DFT results

SnSi2HfO8 [Pmmm, orthorhombic] | MACE-MPA-0 (machine-learned potential) | K0 227 GPa
ordered Si0.625Ge0.375 [P-43m, cubic] | PBEsol | K0 84 GPa